| Compound | Method | Remark | Result |
|---|---|---|---|
| K$_3$OI(100) [Pm$\bar{3}$m]/Si(110) [Fd$\bar{3}$m] interface, lattice match 3 | r2SCAN+rVV10 with HSE06 band edges | - | valence-band edge of the film above that of the substrate -2.37 eV; conduction-band edge of the film above that of the substrate -1.13 eV |
| Cmcm La3TaO7(110) on F-43m GaAs(111)B | r2SCAN+rVV10 with HSE06 band edges | - | valence-band edge of the film above that of the substrate -2.94 eV; conduction-band edge of the film above that of the substrate 0.684 eV |
| Nb$_3$B$_4$(001) [Immm] on Cr$_2$O$_3$(01$\bar{1}$2) [R$\bar{3}$c] | r2SCAN+rVV10 | this method failed a lab check: work of separation | ideal work of separation (W$_{sep}$) 2.92 J m⁻² |
| Ac$_2$O$_3$(01$\bar{1}$1) [P$\bar{3}$m1]/Rb$_2$HgO$_2$(101) [I4/mmm] interface | r2SCAN+rVV10 with HSE06 band edges | - | valence-band edge of the film above that of the substrate 0.0303 eV; conduction-band edge of the film above that of the substrate 1.52 eV |